Relaxed structures from a DFT study of As on Ge's site next to a vacancy of Ge in GeO2 (P42/mnm)

They can include metastable forms, forms that only their symmetry keeps from distorting, and reference structures, such as a clean host or a free molecule. Many lattices were held, and may come from another functional. Learned potentials proposed many of the starting structures, and made any amorphous part.

A supercell with the defect (1 As, 46 Ge and 96 O atoms, charge -2, net moment 1 μB), relaxed in HSE06:
143
Lattice="0 8.8233 8.6103 8.8233 0 -8.6103 0 8.8233 -8.6103" pbc="T T T"
O 7.435 7.468 -14.342
O 7.976 9.671 -12.93
O 7.475 7.461 -11.491
Ge 4.416 8.828 -11.469
O 5.767 10.178 -11.49
O 7.466 11.877 -11.489
Ge 8.816 13.228 -11.475
O 7.984 5.277 -10.055
O 5.309 7.993 -10.068
O 3.582 9.72 -10.068
O 7.973 9.672 -10.059
O 5.261 12.384 -10.059
O 7.917 14.055 -10.067
Ge 6.623 6.623 -10.047
Ge 6.619 11.03 -10.039
O 3.084 7.495 -8.738
O 7.484 3.073 -8.629
Ge 4.388 4.43 -8.558
O 5.786 5.768 -8.621
O 7.487 7.472 -8.612
Ge 0.018 8.802 -8.558
Ge 4.355 8.767 -8.622
Ge 8.821 8.821 -8.617
O 5.755 10.166 -8.624
O 7.471 11.881 -8.606
O 7.917 0.913 -7.174
Ge 6.619 2.208 -7.175
O 5.323 3.507 -7.174
O 3.606 5.192 -7.16
O 7.975 5.272 -7.175
Ge 6.597 6.63 -7.177
O 0.782 8.023 -7.163
O 5.278 7.98 -7.19
O 3.568 9.689 -7.189
O 7.968 9.67 -7.178
Ge 2.219 11.008 -7.177
Ge 6.592 11.004 -7.192
O 5.26 12.38 -7.178
O 7.968 14.082 -7.177
Ge 6.628 15.437 -7.176
Ge 4.409 4.43 -5.777
Ge 0.019 8.82 -5.779
O 5.754 1.342 -5.722
O 3.056 3.023 -5.73
O 7.48 3.069 -5.721
O 1.297 5.724 -5.687
O 5.795 5.773 -5.727
O 7.486 7.477 -5.742
Ge 4.358 8.77 -5.736
Ge 8.82 8.818 -5.74
O 1.361 10.206 -5.727
O 5.756 10.167 -5.742
O 3.065 11.897 -5.742
O 7.454 11.865 -5.745
Ge 4.407 13.231 -5.739
Ge 8.776 13.184 -5.75
O 5.753 14.574 -5.742
O 3.119 7.53 -5.649
Ge 2.287 6.697 -4.369
Ge 6.617 2.205 -4.309
O 5.261 3.564 -4.319
O 3.539 5.249 -4.321
O 7.987 5.279 -4.296
Ge 6.621 6.634 -4.302
O 0.838 7.95 -4.321
O 5.327 8.01 -4.274
O 3.599 9.738 -4.274
O 7.969 9.673 -4.297
Ge 2.223 11.033 -4.302
Ge 6.602 11.013 -4.303
O 0.868 12.398 -4.296
O 5.261 12.38 -4.297
O 3.557 14.09 -4.295
O 7.952 14.076 -4.311
Ge 2.205 15.44 -4.278
Ge 6.606 15.437 -4.309
O 5.244 16.778 -4.295
O 3.05 3.063 -2.88
Ge 0.028 4.439 -2.879
Ge 4.403 4.413 -2.891
O 1.371 5.782 -2.89
O 5.75 5.773 -2.879
O 7.487 7.462 -2.857
Ge 0.001 8.814 -2.892
Ge 4.419 8.831 -2.867
O 1.361 10.161 -2.879
O 3.05 11.898 -2.857
O 7.475 11.887 -2.873
Ge 4.409 13.236 -2.855
O 5.761 14.585 -2.868
O 3.077 7.488 -2.848
O 5.774 10.185 -2.849
O 1.368 14.603 -2.827
O 3.041 16.276 -2.828
Ge 2.205 6.616 -1.451
O 0.821 12.329 -1.456
Ge 2.212 2.211 -1.436
O 0.866 3.572 -1.444
O 3.557 5.265 -1.443
Ge 6.608 6.608 -1.435
O 0.853 7.969 -1.443
O 5.267 7.969 -1.431
O 3.558 9.678 -1.431
O 7.989 9.661 -1.417
Ge 2.197 11.019 -1.435
Ge 6.629 11.042 -1.43
O 5.249 12.401 -1.416
O 3.543 14.104 -1.43
O 0.869 16.778 -1.43
As 2.203 15.439 -1.303
O 1.318 14.554 -0.13
O 1.356 1.376 -0.011
O 3.061 3.075 -0.002
Ge 0.002 4.414 -0.001
Ge 4.41 4.41 -0.007
O 1.355 5.766 -0.001
O 5.749 5.758 0.004
O 3.059 7.47 0
O 7.448 7.46 -0.009
Ge 4.416 8.827 0
O 1.346 10.161 0.004
O 5.762 10.174 -0.017
O 3.048 11.859 -0.009
Ge 0.046 13.282 -0.02
O 0.86 3.563 1.436
O 3.555 5.269 1.436
Ge 2.208 6.619 1.439
O 0.858 7.966 1.436
O 5.259 7.965 1.437
O 3.554 9.67 1.437
Ge 2.204 11.038 1.435
O 0.851 12.382 1.435
Ge -0.001 4.411 2.872
O 1.356 5.767 2.882
O 3.058 7.469 2.883
Ge 4.413 8.824 2.874
O 1.339 10.164 2.868
O 0.856 7.969 4.316
O 3.543 9.655 4.315
Ge 2.201 11.017 4.302
O 0.839 12.359 4.301
O 1.351 10.172 5.743
Ge 0.001 8.821 5.755
